Computed values

According to DFT-r2SCAN, a gallium interstitial defect in Fe₄AlSi₃ (P4/mmm) (remark: with one Fe atom pushed out of its site) has a volume that one added Ga atom takes up of 29.3 Å³.
According to DFT-r2SCAN, a gallium interstitial defect in Ti₂Ge₃Si (C222₁) has a volume that one added Ga atom takes up of 25.1 Å³ and a change of the cell's net moment with one Ga atom added of 0.00 μB.
At the DFT-r2SCAN level, a gallium interstitial defect in Ni₄B₃ (Pnma) (remark: with one B atom pushed out of its site) shows a volume that one added Ga atom takes up of 17.9 Å³.
According to r²SCAN+rVV10, a gallium interstitial defect in Hg₂ZnSe₃ (Cc) has a volume that one added Ga atom takes up of 22.6 Å³ and a change of the cell's net moment with one Ga atom added of 0.00 μB.
At the DFT-r2SCAN level, a gallium interstitial defect in Ti₂GeSi₃ (Pmmn) (remark: with one Si atom pushed out of its site) shows a volume that one added Ga atom takes up of 23.2 Å³.
According to DFT-r2SCAN, interstitial Ga in Zr4N5 (C2/m) (remark: with one Zr atom pushed out of its site) has a volume that one added Ga atom takes up of -2.2 Å³.